First-principles data

hydroxylated α-Al2O3(0001), with 15.3 bridging OH per nm², etch step *Al + *OH + HCl(g) + H2O(g) → *Al-Cl + H2O(g) + H2O(g) (HCl turning OH into H2O, with H2O as the proton's relay), 1.37 nm² cell by r2SCAN+rVV10 (remark: not checked against measurements) => reaction energy (from the separated reactants to the separated products) 0.36 eV, reaction energy (from the separated reactants to the adsorbed products, before desorption) -0.78 eV, desorption energy of both gaseous products 1.13 eV
the reaction Al(CH2CHCH2)Cl2* → Al(CH2CHCH2)Cl* + Cl* on Al/Rh-terminated RhAl(110) by optB88-vdW//rev-vdW-DF2 (remark: this method puts whole depositions too far uphill) => reaction energy (each species adsorbed separately) -0.06 eV